Computed values

Task: estimate the r2SCAN result for Ru substituting for Ti at the (011) twin boundary in C54 TiSi2 (substituting on the most compressed Ti site, one solute atom per 1.13 nm², with a the shortest axis and c the longest) (remark: not checked against measurements).
Answer: energy change on moving the solute from a substitutional site in bulk TiSi₂ to the segregation site 0.09 eV